- C5H4N2Se2 (P21/m), +2% biaxial strain in the (010) plane: PET-MAD-S 1.6+D3(BJ) (machine-learned potential) volume 12 Å³/atom
- Na2InGaS4 (Amm2): GGA-PBEsol lowest optical phonon at the zone centre (negative if imaginary) 36.73 cm⁻¹, mean electronic relative permittivity 4.597, long-wavelength refractive index (mean over directions) 2.144
- MnFe2PtPd2 (C2/m), using the MnFe2PtNi2 cell parameters: GGA-PBEsol net moment 1.5 μB/atom
- SrSnTeO6 (P312): r²SCAN lattice constant a 5.323 Å, lattice constant c 5.366 Å, density 5.422 g/cm³, mean distance to the nearest neighbour 2.019 Å
- ordered Mo0.75W0.25O3 (Cm): LC-ωPBE onset of strong absorption (10 per μm) 9.292 eV, reflectance at 589 nm 10.05 %, refractive index at 589 nm 1.929, extinction coefficient at 589 nm 0.000, refractive index at 193 nm 2.124, extinction coefficient at 193 nm 0.000
- monoclinic indium orthotantalate: LDA calculated smallest direct gap 3.759 eV
- Hf2CrMn (Fm-3m), -1% strain applied along the [111] axis: r²SCAN+SOC calculated band gap 0.0 eV
- Zn7Ni (Fm-3m): SevenNet-0 (machine-learned potential) lowest optical phonon at the zone centre (negative if imaginary) 52.91 cm⁻¹
- FePt3Ni2 (P1), P1 order: LDA (remark: doubtful: it includes the strain energy of another functional's geometry) energy relative to the C2/m order -9.192 meV/atom
- CSe2 (P42/mnm): LDA mean electron mass 1.19 m_e
- TlAsP2S6 (P2_1), using the TlSbP2S6 cell parameters: GGA-PBEsol mean electron mass 0.46 m_e
- CFN (P4/nmm): PET-MAD-S 1.6+D3(BJ) (machine-learned potential) (remark: without LO-TO splitting) top optical phonon 2417 cm-1
- Ti3Ni4 (I4/mmm): PET-OMat-S (machine-learned potential) bulk modulus 152 GPa
- Sr5Co14C10 (Fmmm): GGA-PBE largest spin moment on one atom 0.000 μB
- Mn6SSe4Te (P3m1): GGA-PBEsol net moment 2.5 μB/atom
- NKN (KNaNb2O6) (Cm): GGA-PBEsol energy of formation -2.6 eV/atom
- Sr2Ir2Al7Cd (P2/m): GGA-PBEsol density of states within about 0.4 eV of the Fermi level 0.388 states/eV per atom, shear modulus (Hill average) 42.34 GPa, Young's modulus (Hill average) 106.4 GPa, Poisson's ratio (Hill average) 0.257, longitudinal speed of sound in a polycrystal 4.668 km/s, transverse speed of sound in a polycrystal 2.670 km/s
- AgKMnTe2 (I-4m2): SevenNet-l3i5 (machine-learned potential) bulk modulus 20 GPa
- TaAlGe (I4mm), on the lattice of WAlGe: SCAN density of states within about 0.2 eV of the Fermi level 0.722 states/eV per atom, mean Fermi velocity 3.945 10⁵ m/s
- Ti2CoCu (P4/mmm), using the Ti2CoAu cell parameters: HSE06 calculated band gap 0.0 eV
- AgAlSiTe4 (I-4), +0.8% strain applied along the [001] axis: PET-OMAD-S (machine-learned potential) energy relative to the unstrained cell 0.224 meV/atom, uniaxial stress, positive in tension 0.312 GPa
- LuNiGa5 (P4/mmm), (001)-plane biaxial strain: +4.5%, cell clamped out of plane: r²SCAN density of states within about 0.2 eV of the Fermi level 0.374 states/eV per atom, energy relative to the unstrained cell 39.84 meV/atom, mean in-plane stress, positive in tension 7.689 GPa
- CdGa2S2Se2 (P1): r²SCAN+rVV10 volume 24 Å³/atom
- VS3 (P-1), [100], [010] shear strain component = +3%: r²SCAN+D3(BJ) largest spin moment on one atom 1.131 μB, energy relative to the unstrained cell 1.610 meV/atom, shear stress 0.976 GPa